First-principles data

(103) ScZr$_2$N$_3$ surface (#71) / DFT-r2SCAN (remark: on (103), next to N and Zr) / r2SCAN E$_{act}$ for H$_2$_ads dissociation: 0.65 eV / activation barrier E$_a$ for dissociative adsorption of H$_2$(g) calculated with the r2SCAN functional: 0.541 eV / H$_2$ dissociated-state energy with the fragments next to each other (r2SCAN meta-GGA): 0.30 eV / TS energy for H$_2$ bond scission calculated with the r2SCAN meta-GGA: 0.54 eV
Cd$_2$OTe (#122) / HSEsol / computed minimum direct band gap: 0.61 eV / ρ: 6.66 g/cm^3 / energy relative to competing phases: 117 meV per atom
Cu$_3$POSe$_3$ (#8), Ru$_{P}$ / r2SCAN, against HSE06's band edges / E$_C$ − E$_D$: 1.10 eV / acceptor energy level E$_A$ measured from the top of the valence band: 0.67 eV / distance of the deepest charge transition level from the closer band edge: 0.60 eV
Ca$_7$PbPd$_8$Te$_8$O$_{48}$ (#147) / r2SCANh / computed energy gap: 2.47 eV
LiCaBi (#62) / DFT-HSE06 / computed minimum direct band gap: 1.09 eV / computed energy gap including spin-orbit interaction: 0.51 eV
MgIn2S4 (Fd-3m) / DFT-r2SCAN / bulk modulus: 73 GPa
Ni4Rh3 (I4/mmm) / DFT-r2SCAN / lowest E$_f$ (antisite pair): -0.10 eV
Zr$_2$RhCu (#11) / r2SCAN+rVV10, from the Fermi surface / mean plasma energy ħω_p: 2.98 eV